[DFT-PBEsol] Ta5Sb4(001) (space group I4/m, tetragonal), d_slab = 7.0 Å: density of states within about 0.2 eV of the Fermi level = 0.837 states/eV per atom
[DFT-r2SCAN] ZnSiO3 (space group Ibam, orthorhombic), Sn atom occupying a Si lattice site (SnSi), site fraction 1/8 (remark: doubtful: the cell isn't fully relaxed): substitution energy = 5.00 eV
[r²SCAN+rVV10] Ni6RhFe (space group P4/mmm, tetragonal): density of states within about 0.4 eV of the Fermi level = 0.966 states/eV per atom, spin polarisation near the Fermi level = -67.88 %, largest spin moment on one atom = 3.206 μB
[DFT-HSE06] CsNaHgTe2 (space group C2/m), S substituting for Te, 1 in 12: calculated widest gap near the Fermi level = 2.475 eV, calculated gap between filled and empty levels = 2.475 eV
[rVV10] 2H-WSe2, Rh atom occupying a W lattice site (RhW), 12.5% Rh substitution: calculated gap between filled and empty levels = 0.000 eV
[EAM (force field)] Pt5Cu (space group P4/mmm), (110) surface, 7.8 Å film: surface energy = 2.28 J/m2
[r²SCAN+rVV10] rhombohedral V2O3: density of states within about 0.4 eV of the Fermi level = 0.480 states/eV per atom, spin polarisation near the Fermi level = 99.02 %, largest spin moment on one atom = 1.657 μB [measured: ordered moment = 1.2 μB (for V)]
[DFT-r2SCAN] Sn2SrTe3 (space group Pmc21, orthorhombic): electron effective mass = 0.19 m_e